LAK on r²SCAN geometries predicts that an O atom (bonded to 1 In and 3 Zn; 3.56 Å from the defect) at interstitial H (charge -1; as a hydroxyl; nearest metals Zn at 2.5 Å, Zn at 2.7 Å, In at 2.8 Å, Zn at 2.8 Å and In at 3.1 Å) in amorphous In-Zn oxide (In:Zn = 1:2) (remark: such values missed their lab check; a learned potential made the glass; it may ionize in a larger cell; metals trap two of the electrons, and in HSE06 such forms are almost never as stable as charge +1; includes a lasting rearrangement of the glass; the sign means little, as η is near 1) has a quadrupole coupling C_Q of ¹⁷O of -2.79 MHz. HSE06 on r²SCAN geometries gives an O atom (bonded to 4 In at 2.14 to 2.29 Å) in amorphous indium zinc oxide with an atomic In:Zn ratio of 5:1 (quenched, defect-free, sample ID 3) (remark: such values missed their lab check; a learned potential made the glass) a quadrupole coupling C_Q of ¹⁷O of 1.68 MHz. HSE06 on r²SCAN geometries predicts that an O atom (bonded to 4 Zn at 1.96 to 2.09 Å) in amorphous indium zinc oxide with an atomic In:Zn ratio of 1:5 (quenched, defect-free, sample ID 6) (remark: such values missed their lab check; a learned potential made the glass) has a quadrupole coupling C_Q of ¹⁷O of 2.35 MHz. HSE06 on r²SCAN geometries gives an O atom (bonded to 1 In and 3 Zn; 2.96 Å from the defect) at an O vacancy (charge 0; the missing O was bonded to 4 In; nearest metals In at 1.4 Å, In at 2.0 Å, In at 2.4 Å, In at 2.5 Å and Zn at 3.3 Å) in amorphous indium zinc oxide with an atomic In:Zn ratio of 1:1 (remark: such values missed their lab check; a learned potential made the glass) a quadrupole coupling C_Q of ¹⁷O of -2.07 MHz. r²SCAN predicts that an O atom (bonded to 2 Ga and 1 Zn at 1.81 to 1.93 Å) in amorphous gallium zinc oxide with an atomic Ga:Zn ratio of 2:1 (quenched, defect-free, sample ID 5) (remark: such values missed their lab check; a learned potential made the glass) has a quadrupole coupling C_Q of ¹⁷O of 4.89 MHz and a field-gradient asymmetry η of 0.59. HSE06 on r²SCAN geometries predicts that an O atom (bonded to 1 In and 2 Ga at 1.86 to 2.13 Å) in amorphous indium gallium oxide with an atomic In:Ga ratio of 1:2 (quenched, defect-free, sample ID 8) (remark: such values missed their lab check; a learned potential made the glass) has a quadrupole coupling C_Q of ¹⁷O of 5.56 MHz. r²SCAN predicts that an O atom (bonded to 1 In and 2 Ga; to 2 Ga without the defect; 3.26 Å from the defect) at an O vacancy holding one H (charge +1; as H on metal; the missing O was bonded to 1 In, 2 Ga and 1 Zn; nearest metals Ga at 1.8 Å, Zn at 2.2 Å, In at 2.4 Å, Ga at 3.1 Å and Zn at 3.5 Å) in amorphous indium gallium zinc oxide with an atomic ratio of In:Ga:Zn = 2:3:1 (remark: such values missed their lab check; a learned potential made the glass; includes a lasting rearrangement of the glass; the sign means little, as η is near 1) has a quadrupole coupling C_Q of ¹⁷O of 4.20 MHz and a field-gradient asymmetry η of 0.98. LAK on r²SCAN geometries predicts that an O atom (of a hydroxyl; neighbours Ga at 1.93 Å (which has 4 O), Zn at 1.98 Å (4 O), In at 2.43 Å (6 O); H at 0.985 Å; 0.99 Å from the defect) at an O vacancy holding two H (charge +2; as one H on metal and a hydroxyl; the missing O was bonded to 2 Ga and 1 Zn; nearest metals Ga at 1.6 Å, Zn at 2.7 Å, Ga at 2.8 Å, Ga at 2.8 Å and Ga at 3.1 Å) in amorphous In-Ga-Zn oxide (In:Ga:Zn = 1:2:1) (remark: such values missed their lab check; a learned potential made the glass) has a quadrupole coupling C_Q of ¹⁷O of -4.50 MHz and a field-gradient asymmetry η of 0.46. r²SCAN gives an O atom (bonded to 2 Ga and 1 Zn; 3.01 Å from the defect) at interstitial H (charge -1; as H on metal; nearest metals Zn at 1.6 Å, In at 1.9 Å, Ga at 3.4 Å, Zn at 3.5 Å and Zn at 3.5 Å) in amorphous In-Ga-Zn oxide (In:Ga:Zn = 2:1:2) (remark: such values missed their lab check; a learned potential made the glass; usually not the lowest form at this charge) a quadrupole coupling C_Q of ¹⁷O of 4.82 MHz and a field-gradient asymmetry η of 0.42. r²SCAN gives an O atom (bonded to 3 Ga; 3.34 Å from the defect) at an O vacancy with one H 3.9 Å away (charge +1; as H on metal; the missing O was bonded to 3 Ga; the metals nearest to the vacant site are Ga at 1.8 Å, Ga at 2.1 Å, Ga at 2.4 Å, Ga at 2.9 Å and Ga at 3.2 Å) in amorphous gallium zinc oxide with an atomic Ga:Zn ratio of 5:1 (remark: such values missed their lab check; a learned potential made the glass) a quadrupole coupling C_Q of ¹⁷O of 4.74 MHz and a field-gradient asymmetry η of 0.14. HSE06 on r²SCAN geometries gives an O atom (bonded to 1 In, 1 Ga and 2 Zn; 2.36 Å from the defect) at an O vacancy holding one H (charge -1; as H on metal; the missing O was bonded to 2 Ga and 1 Zn; nearest metals Ga at 1.6 Å, Zn at 1.7 Å, Ga at 1.9 Å, Ga at 2.9 Å and Zn at 3.4 Å) in amorphous indium gallium zinc oxide with an atomic ratio of In:Ga:Zn = 1:3:2 (remark: such values missed their lab check; a learned potential made the glass; it may ionize in a larger cell; metals trap two of the electrons, and in HSE06 such forms are almost never as stable as charge +1) a quadrupole coupling C_Q of ¹⁷O of -2.94 MHz. r²SCAN gives an O atom (bonded to 2 Ga and 2 Zn; 2.69 Å from the defect) at an O vacancy (charge +2; the missing O was bonded to 1 Ga and 3 Zn; nearest metals Zn at 2.1 Å, Ga at 2.3 Å, Zn at 2.5 Å, Zn at 2.7 Å and Zn at 2.9 Å) in amorphous gallium zinc oxide with an atomic Ga:Zn ratio of 1:2 (remark: such values missed their lab check; a learned potential made the glass; includes a lasting rearrangement of the glass) a quadrupole coupling C_Q of ¹⁷O of 1.76 MHz and a field-gradient asymmetry η of 0.88. r²SCAN gives an O atom (bonded to 4 In; 3.35 Å from the defect) at an O vacancy holding two H (charge 0; as two H on metals; the missing O was bonded to 4 In; nearest metals In at 2.2 Å, In at 2.2 Å, In at 2.2 Å, In at 2.4 Å and In at 3.7 Å) in amorphous indium gallium oxide with an atomic In:Ga ratio of 3:1 (remark: such values missed their lab check; a learned potential made the glass) a quadrupole coupling C_Q of ¹⁷O of -2.17 MHz and a field-gradient asymmetry η of 0.50. r²SCAN predicts that an O atom (bonded to 1 In and 3 Ga; 2.90 Å from the defect) at interstitial H (charge +1; as a hydroxyl; nearest metals Ga at 2.4 Å, In at 2.6 Å, Ga at 2.6 Å, In at 2.9 Å and In at 2.9 Å) in amorphous In-Ga-Zn oxide (In:Ga:Zn = 3:1:1) (remark: such values missed their lab check; a learned potential made the glass) has a quadrupole coupling C_Q of ¹⁷O of 2.90 MHz and a field-gradient asymmetry η of 0.31. LAK on r²SCAN geometries gives an O atom (bonded to 4 In; 2.44 Å from the defect) at an O vacancy (charge +2; the missing O was bonded to 3 In and 1 Ga; nearest metals Ga at 1.8 Å, In at 2.1 Å, In at 2.1 Å, In at 2.6 Å and Ga at 3.8 Å) in amorphous indium gallium oxide with an atomic In:Ga ratio of 2:1 (remark: such values missed their lab check; a learned potential made the glass; includes a lasting rearrangement of the glass) a quadrupole coupling C_Q of ¹⁷O of -1.58 MHz. HSE06 on r²SCAN geometries gives an O atom (bonded to 1 In and 3 Zn; 3.44 Å from the defect) at an O vacancy holding two H (charge +2; as one H on metal and a hydroxyl; the missing O was bonded to 1 In and 3 Zn; nearest metals In at 1.9 Å, Zn at 2.2 Å, Zn at 2.2 Å, Zn at 2.3 Å and In at 3.3 Å) in amorphous indium zinc oxide with an atomic In:Zn ratio of 1:3 (remark: such values missed their lab check; a learned potential made the glass) a quadrupole coupling C_Q of ¹⁷O of -3.06 MHz. HSE06 on r²SCAN geometries gives an O atom (bonded to 1 Ga and 2 Zn; 2.96 Å from the defect) at an O vacancy (charge +2; the missing O was bonded to 1 In, 1 Ga and 2 Zn; nearest metals Ga at 2.2 Å, Zn at 2.2 Å, Zn at 2.3 Å, In at 2.5 Å and Zn at 2.9 Å) in amorphous indium gallium zinc oxide with an atomic ratio of In:Ga:Zn = 1:3:6 (remark: such values missed their lab check; a learned potential made the glass) a quadrupole coupling C_Q of ¹⁷O of 5.52 MHz. r²SCAN predicts that an O atom (bonded to 1 In and 2 Ga at 1.86 to 2.12 Å) in amorphous indium gallium zinc oxide with an atomic ratio of In:Ga:Zn = 1:4:1 (quenched, defect-free, sample ID 8) (remark: such values missed their lab check; a learned potential made the glass) has a quadrupole coupling C_Q of ¹⁷O of 6.35 MHz and a field-gradient asymmetry η of 0.78. r²SCAN predicts that an O atom (bonded to 3 Ga; 2.46 Å from the defect) at an O vacancy with one H 2.9 Å away (charge -1; as H on metal; the missing O was bonded to 3 Ga; the metals nearest to the vacant site are Ga at 1.3 Å, Ga at 1.6 Å, Ga at 2.6 Å, Ga at 3.5 Å and Ga at 3.5 Å) in Ga2O3 (amorphous) (remark: such values missed their lab check; a learned potential made the glass; metals trap two of the electrons) has a quadrupole coupling C_Q of ¹⁷O of 4.39 MHz and a field-gradient asymmetry η of 0.56. HSE06 on r²SCAN geometries predicts that an O atom (bonded to 3 In and 1 Ga at 1.87 to 2.33 Å) in amorphous indium gallium zinc oxide with an atomic ratio of In:Ga:Zn = 4:1:1 (quenched, defect-free, sample ID 6) (remark: such values missed their lab check; a learned potential made the glass) has a quadrupole coupling C_Q of ¹⁷O of 2.74 MHz. r²SCAN predicts that an O atom (bonded to 2 In and 1 Ga; 2.59 Å from the defect) at interstitial H (charge -1; as H on metal; nearest metals In at 1.8 Å, In at 2.2 Å, Ga at 3.0 Å, Zn at 3.6 Å and In at 3.7 Å) in amorphous indium gallium zinc oxide with an atomic ratio of In:Ga:Zn = 3:2:1 (remark: such values missed their lab check; a learned potential made the glass; usually not the lowest form at this charge; includes a lasting rearrangement of the glass) has a quadrupole coupling C_Q of ¹⁷O of 5.84 MHz and a field-gradient asymmetry η of 0.63. LAK on r²SCAN geometries gives an O atom (bonded to 3 Ga; 3.98 Å from the defect) at an O vacancy holding one H (charge +1; as H on metal; the missing O was bonded to 3 Ga; nearest metals Ga at 1.7 Å, Ga at 2.1 Å, Ga at 2.2 Å, Ga at 3.4 Å and Ga at 3.6 Å) in amorphous indium gallium oxide with an atomic In:Ga ratio of 1:5 (remark: such values missed their lab check; a learned potential made the glass; the structure isn't a minimum in HSE06) a quadrupole coupling C_Q of ¹⁷O of 5.87 MHz. r²SCAN predicts that an O atom (neighbours Ga at 1.88 Å (which has 4 O), In at 2.04 Å (4 O), In at 2.18 Å (5 O); 2.31 Å from the defect) at an O vacancy holding one H (charge +1; as H on metal; the missing O was bonded to 3 In and 1 Ga; nearest metals In at 2.0 Å, In at 2.1 Å, Ga at 2.4 Å, In at 2.6 Å and In at 3.8 Å) in amorphous In-Ga oxide (In:Ga = 1:1) (remark: such values missed their lab check; a learned potential made the glass) has a quadrupole coupling C_Q of ¹⁷O of 6.40 MHz and a field-gradient asymmetry η of 0.09. r²SCAN gives an O atom (of a hydroxyl; neighbours Zn at 1.99 Å (which has 4 O), Ga at 2.01 Å (4 O), Zn at 2.25 Å (4 O); H at 0.992 Å; 0.99 Å from the defect) at interstitial H (charge +1; as a hydroxyl; nearest metals Zn at 2.4 Å, Ga at 2.4 Å, Zn at 2.6 Å, In at 2.7 Å and Ga at 3.3 Å) in amorphous indium gallium zinc oxide with an atomic ratio of In:Ga:Zn = 1:1:4 (remark: such values missed their lab check; a learned potential made the glass; includes a lasting rearrangement of the glass; the sign means little, as η is near 1) a quadrupole coupling C_Q of ¹⁷O of 4.99 MHz and a field-gradient asymmetry η of 0.91. LAK on r²SCAN geometries predicts that an O atom (bonded to 3 In and 1 Zn; 2.55 Å from the defect) at an O vacancy (charge 0; the missing O was bonded to 3 In and 1 Zn; nearest metals Zn at 1.7 Å, In at 2.0 Å, In at 2.2 Å, In at 2.8 Å and Zn at 3.0 Å) in amorphous indium gallium zinc oxide with an atomic ratio of In:Ga:Zn = 5:1:3 (remark: such values missed their lab check; a learned potential made the glass; it may ionize in a larger cell) has a quadrupole coupling C_Q of ¹⁷O of 3.27 MHz. HSE06 on r²SCAN geometries gives an O atom (bonded to 1 Ga and 2 Zn; 2.86 Å from the defect) at an O vacancy holding two H (charge +2; as one H on metal and a hydroxyl; the missing O was bonded to 4 Zn; nearest metals Zn at 1.9 Å, Zn at 1.9 Å, Zn at 2.3 Å, Zn at 2.9 Å and Zn at 3.1 Å) in amorphous gallium zinc oxide with an atomic Ga:Zn ratio of 1:5 (remark: such values missed their lab check; a learned potential made the glass) a quadrupole coupling C_Q of ¹⁷O of 3.98 MHz. r²SCAN predicts that an O atom (bonded to 4 In; 2.88 Å from the defect) at interstitial H (charge +1; as a hydroxyl; nearest metals Zn at 2.4 Å, In at 2.6 Å, In at 2.7 Å, In at 2.7 Å and Zn at 3.0 Å) in amorphous indium zinc oxide with an atomic In:Zn ratio of 2:1 (remark: such values missed their lab check; a learned potential made the glass; includes a lasting rearrangement of the glass) has a quadrupole coupling C_Q of ¹⁷O of 2.45 MHz and a field-gradient asymmetry η of 0.78. HSE06 on r²SCAN geometries gives an O atom (bonded to 2 Ga and 1 Zn; 3.72 Å from the defect) at an O vacancy with one H 2.4 Å away (charge -1; as H on metal; the missing O was bonded to 1 Ga and 2 Zn; the metals nearest to the vacant site are Ga at 1.4 Å, Zn at 1.6 Å, Zn at 1.7 Å, Ga at 3.3 Å and Ga at 3.4 Å) in amorphous gallium zinc oxide with an atomic Ga:Zn ratio of 1:1 (remark: such values missed their lab check; a learned potential made the glass; metals trap two of the electrons) a quadrupole coupling C_Q of ¹⁷O of 6.38 MHz. r²SCAN gives an O atom (neighbours Ga at 1.88 Å (which has 4 O), In at 2.05 Å (5 O), In at 2.14 Å (3 O); 2.66 Å from the defect) at an O vacancy with one H 2.3 Å away (charge -1; as H on metal; the missing O was bonded to 3 In; the metals nearest to the vacant site are In at 1.5 Å, In at 1.9 Å, In at 2.3 Å, In at 3.1 Å and In at 3.5 Å) in amorphous indium gallium zinc oxide with an atomic ratio of In:Ga:Zn = 10:1:1 (remark: such values missed their lab check; a learned potential made the glass; it may ionize in a larger cell; metals trap two of the electrons, and in HSE06 such forms are almost never as stable as charge +1) a quadrupole coupling C_Q of ¹⁷O of 6.16 MHz and a field-gradient asymmetry η of 0.33.